According to r2SCAN, La2Ag4Zn3 (space group Fmmm, no. 69) (remark: elastically unstable) has a C11 of 122 GPa, a C12 of 57.1 GPa, a C13 of 50.4 GPa, a C22 of 116 GPa, a C23 of 55.1 GPa and a C33 of 105 GPa.
At the r2SCAN level, Cu6Zn2Ge (space group P-1) shows a C24 of -0.7 GPa, a C25 of 28.1 GPa, a C26 of 3.9 GPa, a C34 of 5.7 GPa, a C35 of 1.3 GPa and a C36 of 4.0 GPa.
At the r2SCAN+rVV10 level, Ti2TaS6 (space group P-31m, no. 162) shows a C11 of 169 GPa, a C12 of 32.7 GPa, a C13 of 9.8 GPa, a C33 of 46.4 GPa, a C44 of 14.4 GPa and a C15 of 4.4 GPa.
At the r2SCAN level, Ba3RhAu (space group P21/m, no. 11) shows a C46 of 2.5 GPa.
At the r2SCAN+U level, MnSeO4 (space group Pmn21) shows a C11 of 124 GPa, a C12 of 49.8 GPa, a C13 of 52.1 GPa, a C22 of 101 GPa, a C23 of 40.1 GPa and a C33 of 113 GPa.
At the r2SCAN level, LiMg4Ru2H13 (space group P63/mmc) shows a C11 of 137 GPa, a C12 of 32.9 GPa, a C13 of 34.1 GPa, a C33 of 123 GPa and a C44 of 40.9 GPa.
According to r2SCAN, TiCuSi (space group P-62m) has a C11 of 278 GPa, a C12 of 80.0 GPa, a C13 of 105 GPa, a C33 of 228 GPa and a C44 of 124 GPa.
According to r2SCAN, AgGe2As3 (space group Cc, no. 9) has a C11 of 113 GPa, a C12 of 45.2 GPa, a C13 of 34.9 GPa, a C22 of 114 GPa, a C23 of 37.0 GPa and a C33 of 114 GPa.
According to r2SCAN+rVV10, Rb2Ag2GeS4 (space group C2/c, no. 15) has a C11 of 34.5 GPa, a C12 of 15.6 GPa, a C13 of 15.9 GPa, a C22 of 39.9 GPa, a C23 of 20.0 GPa and a C33 of 44.1 GPa.
At the r2SCAN+rVV10 level, C2H4F2O6Pb2S2 (space group C2/c) shows a C11 of 85.9 GPa, a C12 of 46.1 GPa, a C13 of 54.6 GPa, a C22 of 63.5 GPa, a C23 of 29.4 GPa and a C33 of 66.5 GPa.
According to r2SCAN+U, KVHBP2O9 (space group P-1, no. 2) has a C45 of -2.9 GPa, a C46 of -4.9 GPa and a C56 of -7.6 GPa.
At the r2SCAN level, Sc5Co4Rh (space group P4/mmm, no. 123) shows a C11 of 212 GPa, a C12 of 60.0 GPa, a C13 of 55.2 GPa, a C33 of 216 GPa, a C44 of 56.4 GPa and a C66 of 69.2 GPa.
At the r2SCAN+rVV10 level, C10H7BrClNO (space group P-1, no. 2) shows a C24 of 0.7 GPa, a C25 of -3.3 GPa, a C26 of -0.2 GPa, a C34 of -4.8 GPa, a C35 of 7.1 GPa and a C36 of 0.6 GPa.
According to r2SCAN, Ir5Ga4Al (space group P4/mmm, no. 123) has a C11 of 384 GPa, a C12 of 134 GPa, a C13 of 238 GPa, a C33 of 241 GPa, a C44 of 83.7 GPa and a C66 of 89.3 GPa.
According to r2SCAN, MgHfPt6 (space group P4/mmm, no. 123) has a C11 of 328 GPa, a C12 of 173 GPa, a C13 of 179 GPa, a C33 of 321 GPa, a C44 of 121 GPa and a C66 of 116 GPa.
At the r2SCAN level, Ba4PtAg3 (space group Pmm2, no. 25) shows a C11 of 44.2 GPa, a C12 of 21.0 GPa, a C13 of 18.4 GPa, a C22 of 44.3 GPa, a C23 of 21.5 GPa and a C33 of 36.6 GPa.